Simulation summary

Task: estimate the optB86b-vdW result for monoclinic Cu₂CdSiSTe₂Se (Cm) (remark: doubtful: it includes the strain energy of another functional's geometry).
Answer: E_mix (ref. Cu₂CdSiSTe₃ and Cu₂CdSiSSe₃, both Cm) 15.95 meV/atom